{"formula": "wet-etch step in which OH⁻ breaks the Si-O bond of Si(OH)3-OH in water", "case": "1 further explicit water, etchant at 1 mol/L, associative path", "xc": "ωB97M-V/SMD//B3LYP-D4", "remark": "this method missed its lab check; with so few waters the separated reactants lie too high, so the etchant seems too reactive", "ΔE_el(separated reactants → reactant complex) [kJ/mol]": -83.4, "TS1 electronic energy relative to infinitely separated reactants (Si-O bond forming, H transferring) [kJ/mol]": -37.6, "electronic energy of the adduct intermediate relative to the separated reactants [kJ/mol]": -76.3, "electronic energy of the second transition state (Si–O bond breaking with hydrogen transfer) with respect to the isolated reactants [kJ/mol]": -37.8, "electronic energy change from the isolated reactants to the product complex [kJ/mol]": -83.3}
{"formula": "amorphous phase of Al3O3N", "case": "reaction Al-O + H2 → Al-H + H-O of one molecule with one Al-O bond, at one 1.74 Å bond picked for a low transition state, with the attacked Al bonded to 3 O and 1 N, and the leaving O to 3 Al at angles of 117° and 126° to the bond", "xc": "r2SCAN+rVV10", "remark": "a learned potential made the glass; the attacked bond doesn't fully break", "ΔZPE‡ relative to the separated gas molecule and glass host [eV]": 0.13}
{"formula": "diamond (C)", "case": "S_C-H_i pair, net spin 1 μB at charge 0 and 0 μB at charge -1", "xc": "DFT-r2SCAN", "remark": "one charge would lose its carrier to a band; this method missed its lab check", "acceptor ionization energy (0/-1) [eV]": 4.55, "E_c − ε(0/-1) [eV]": -0.19}
{"formula": "amorphous In-Ga-Zn oxide (In:Ga:Zn = 3:2:1)", "case": "O atom (of a hydroxyl; neighbours Ga at 1.99 Å (which has 5 O), In at 2.25 Å (6 O), In at 2.28 Å (6 O); H at 1.008 Å; 1.01 Å from the defect) at interstitial H (charge +1; as a hydroxyl; nearest metals In at 2.6 Å, In at 2.6 Å, Ga at 2.6 Å, Ga at 2.7 Å and In at 3.0 Å)", "xc": "r2SCAN ΔSCF", "remark": "a learned potential made the glass; without the cell's charged background, about 0.2 eV higher per unit of positive charge", "XPS chemical shift ΔE_b of the O 1s level relative to its mean in the defect-free film [eV]": 1.36}